Within HSE06+D3(BJ), MoO2 (R3m) is found to have a calculated widest gap near the Fermi level of 1.131 eV and a calculated gap between filled and empty levels of 1.131 eV.
Within HISS, the (11-20) surface of CaHgO2 (P63/mmc) (5.3 Å film) is found to have an ionization energy of 5.91 eV.
Within MACE-MPA-0 (machine-learned potential), a neutral Ni-on-Co antisite defect (Ni_Co) (next to 4 Co, 2 Ir and 6 Ni) in IrCo6Ni5 (Cmmm, no. 65) (36-atom supercell, elemental reference states) is found to have a formation energy of -0.07 eV.
The (100) surface of CaCuSn (P4/nmm) (4.4 Å film) was studied in HSE06, where its calculated band gap equals 0.00 eV.
CaAu2In(10-10) surface (P63/mmc, no. 194) (8.1 Å thick film) was studied in optB88-vdW (remark: doubtful), where its density of states within about 0.2 eV of the Fermi level equals 0.519 states/eV per atom.
A 2D sheet of TaTe4I (P-1, no. 2) (1-layer-thick film) was studied in r2SCAN+D3(BJ), where its cleavage energy equals 0.32 J/m2.
CdSn3Se4 (P4/mmm) was studied in PET-MAD-S 1.6 (machine-learned potential), where its bulk modulus equals 53 GPa.
IrSb(11-20) surface (P63/mmc, no. 194) (8.0 Å thick film) was studied in PBEsol (remark: doubtful), where its density of states within about 0.2 eV of the Fermi level equals 0.583 states/eV per atom.
PdNi2(0001) surface (P-3m1, no. 164) (12.4 Å thick film) was studied in PBEsol+DMFT, where its largest lasting moment of a d shell in the paramagnet equals 0.598 μB, its largest instantaneous moment of a d shell equals 1.058 μB and its mass enhancement of the quasiparticles equals 2.876.
Within HSE06, a 2D sheet of ordered MoSe0.5Te1.5 (P2/m, no. 10) (4 monolayers) is found to have an electron affinity of 4.05 eV.
Sb substituting for Se (Sb_Se) (site 1 of 2) in Mo2VSe2Te4 (P3m1, no. 156) (site fraction 1/8) was studied in r2SCAN (remark: doubtful: it includes the strain energy of another functional's geometry), where its substitution energy equals 1.59 eV.
Within PBEsol, RhAu3Cu4 (C2/m, no. 12) (remark: doubtful: it relaxed to a cell whose proportions differ from the given one's by over 8%) is found to have a volume of 13.7 Å³/atom.